{"compound": "ZrO2", "space_group": "Pnma", "system": "(010) surface, 6.0 Å film", "method": "DFT-PBEsol", "mean nearest-neighbor separation [Å]": 1.946, "film thickness t from the outermost nuclear positions [Å]": 5.274, "shortest interatomic contact [Å]": 1.942}